Computed values

compound	symmetry	case	functional	remark	principal component of the ⁵⁷Fe hyperfine tensor (smallest in absolute value) [MHz]	intermediate-magnitude eigenvalue of the iron-57 hyperfine A-tensor [MHz]	principal ⁵⁷Fe hyperfine coupling constant of largest magnitude [MHz]	core polarisation contribution to the ⁵⁷Fe Fermi contact coupling [MHz]
bixbyite In2O3	Ia-3	indium-site iron, charge +2, spin 3/2, on the In site with 6 O at a mean 2.18 Å, about S6 symmetry, nucleus: Fe with 6 O at 1.91 Å, part of the defect and with the most spin	HSE06	transition-metal guests' couplings missed their lab check; the orbital term is left out, and may be large	-13.2	-14.8	-14.8	-37.5